Compound  System  Functional  Remark  Result
Al_Si at the B-type NiSi2/Si(111) interface  1.95 x 10^14 cm^-2  DFT (r2SCAN)  the Fermi level reaches a band edge; an idealized interface; this method failed its lab check  n-type SBH modulation by the interfacial dopant, relative to the undoped contact 0.05 eV
KTaO3/La0.5Y0.5Sc0.5Lu0.5O3 on La0.5Y0.5Sc0.5Lu0.5O3(001)  -  a dielectric-dependent hybrid with spin–orbit coupling  this method failed a lab check: barrier for electrons  conduction band offset of La0.5Y0.5Sc0.5Lu0.5O3 with respect to KTaO3 2.923 eV
crystalline HfNb on amorphous Al2O3 with 7 O/nm² between them  -  DFT (r2SCAN)  a learned potential made the glass  separated-electrode WF 4.235 eV; unrelaxed work of separation 2.479 J/m^2
Sr2Ru3O10(100) on top of SrBi2Ta2O9(110)  -  r2SCAN+rVV10 with HSE06 band edges  this method failed a lab check: a barrier's change between two metals on one substrate  ΦBn 2.44 eV; ΦBp 1.30 eV
monolayer ZrSe2 in contact with Pb(110)  -  r2SCAN+rVV10 with HSE06 band edges  this method failed a lab check: a barrier's change between two contacts, against spectra  ΦBn 0.215 eV; ΦBp 0.827 eV
BL La2TeI2  -  r2SCAN+rVV10  -  W_sep 0.207 J/m^2; interlayer shear stiffness 9.6 GPa/nm; interlayer distance between facing atomic planes 3.323 Å
Cmc21 Zn2PN3(100) on P-31m SrSb2O6(10-11)  -  r2SCAN+rVV10  -  ideal work of separation 1.57 J/m^2; minimum atom–atom distance between film and substrate 1.95 Å; dipole potential step across the interface -0.47 eV
Nb5B6(010) on top of cubic GaN(100)  -  r2SCAN+rVV10 with HSE06 band edges  this method failed a lab check: a barrier's change between two metals on one substrate  ΦBn 1.06 eV; ΦBp 1.95 eV
Zr5Si3/GaAs(110) Schottky junction  -  r2SCAN with HSE06 band edges  this method failed a lab check: a barrier's change between two contacts on one III–V crystal; this method failed a lab check: a barrier's change between two nitrides or other such compounds on Si or Ge  ΦBn 0.42 eV; ΦBp 0.80 eV
Cl interstitial at the interface between TiC(111) and 4H-SiC(0001)  3.05 x 10^14 cm^-2  hybrid DFT (HSE06)  the cell has a built-in field; a lone dopant may differ; an idealized interface; the same calculation in r2SCAN failed its lab check on Si and Ge  n-type Schottky barrier height 0.88 eV; Schottky barrier height for holes 2.26 eV
interface between a-Ge0.9Zn0.1O1.9 and GaN  -  r2SCAN with hybrid band edges  a learned potential made the glass  hole tunneling barrier 2.011 eV
Fm-3m ZrN(100) on Cmcm Gd3NbO7(010)  -  r2SCAN+rVV10  -  minimum atom–atom distance between film and substrate 1.96 Å; dipole potential step across the interface -1.23 eV
interface between a-Sc0.6Zr0.4O1.7 and GaN  -  r2SCAN with hybrid band edges  a learned potential made the glass  hole tunneling barrier 1.22 eV
NaHoS2(10-14)/AlInP2(001) [zincblende (100)] stack  -  r2SCAN+rVV10  -  ideal work of separation 0.93 J/m^2; minimum atom–atom distance between film and substrate 2.71 Å; dipole potential step across the interface -0.85 eV
Cr3Ge/Ge(110) Schottky junction  -  DFT (r2SCAN)  -  interface energy per unit area 1.59 J/m^2
ScPd3/ZnSe(001) Schottky junction  -  DFT (r2SCAN)  -  interface energy per unit area 0.19 J/m^2